First-principles data

## Mo5W2Zr [No. 139]
r²SCAN results
remark: without LO-TO splitting
highest Γ-point phonon frequency: 267 cm⁻¹

## Al5RhTi [No. 123]
PET-OMat-S (machine-learned potential) results
remark: without LO-TO splitting
highest Γ-point phonon frequency: 358 cm⁻¹

## Mg2BaO3 [No. 71], at p = 8 GPa
GGA-PBEsol results
remark: without LO-TO splitting
highest Γ-point phonon frequency: 580 cm⁻¹

## Al2In3P3As2 [No. 44], +1% isotropic strain within the (001) plane
PET-MAD-S 1.6 (machine-learned potential) results
remark: without LO-TO splitting
highest Γ-point phonon frequency: 416 cm⁻¹

## Pb4SnS3Se2 [Imm2]
GGA-PBEsol results
remark: without LO-TO splitting
highest Γ-point phonon frequency: 220 cm⁻¹

## ZnCd2PbSe4 [No. 6], -2.4% isotropic strain within the (001) plane
GGA-PBEsol results
remark: without LO-TO splitting
highest Γ-point phonon frequency: 216 cm⁻¹

## GeSi4 [No. 74]
r²SCAN results
remark: without LO-TO splitting
highest Γ-point phonon frequency: 508 cm⁻¹

## AlCo2Fe2 [No. 166]
r²SCAN results
remark: without LO-TO splitting
highest Γ-point phonon frequency: 358 cm⁻¹

## InSc2Zn [No. 47]
HSE results
remark: without LO-TO splitting
highest Γ-point phonon frequency: 233 cm⁻¹

## CuAuAgSbTe4 [No. 16], lattice parameters set to AgAuCuVTe4 values
r²SCAN results
remark: without LO-TO splitting
highest Γ-point phonon frequency: 144 cm⁻¹

## Mn6N [P-31m]
SevenNet-l3i5 (machine-learned potential) results
remark: without LO-TO splitting
highest Γ-point phonon frequency: 754 cm⁻¹

## Mg2Ge [No. 129]
GGA-PBEsol results
remark: without LO-TO splitting
highest Γ-point phonon frequency: 311 cm⁻¹

## Al4Ba3O9 [No. 166]
MACE-MPA-0+D3(BJ) (machine-learned potential) results
remark: without LO-TO splitting
highest Γ-point phonon frequency: 699 cm⁻¹

## CuRh3 [I4/mmm]
HISS results
remark: without LO-TO splitting
highest Γ-point phonon frequency: 256 cm⁻¹

## Cu5Ge [C2/m]
r²SCAN results
remark: without LO-TO splitting
highest Γ-point phonon frequency: 234 cm⁻¹

## Ga2AgHf [No. 123]
GGA-PBEsol results
remark: without LO-TO splitting
highest Γ-point phonon frequency: 201 cm⁻¹